Computed values

Formula	System	Theory	Remark	Core-level Ta 4f7/2 binding energy (from the Fermi level, calibrated to one measured line) [eV]	Core-level Ta 4f7/2 binding-energy shift (relative to the substrate's own line) [eV]	Initial-state part of the Ta 4f7/2 shift (relative to the substrate's own line) [eV]	Final-state (screening) part of the Ta 4f7/2 shift (relative to the substrate's own line) [eV]
bare Ta(110) slab	surface Ta atom (bonded to 10 Ta, and to C of the adsorbate; level with the adsorbate-free surface's top heavy atom; one of 3 alike) beside intact adsorbed aniline, 0.81 nm⁻² coverage	r2SCAN ΔSCF on r2SCAN+rVV10 geometries	its lab check passed, but had no case like this	22.01	0.44	0.57	-0.13